DFT results

At the MS1 level, MnFe2Ge3 [Cmmm] (remark: doubtful: it includes the strain energy of another functional's geometry) shows an E_form of -0.20 eV per atom. At the LAK level, PtCo₂Nb [Fm3̄m, no. 225] shows an E_form of -0.24 eV per atom. At the BEEF-vdW level, GeO [Pca21] shows an E_form of -1.26 eV per atom. In experiments on GeO (phase not stated), the formation enthalpy is -255.4 kJ/mol, or -1.324 eV/atom (298 K). According to HSE, Cu₂Rh [C2/m, no. 12] (remark: doubtful: it includes the strain energy of another functional's geometry) has an E_form of 0.10 eV per atom.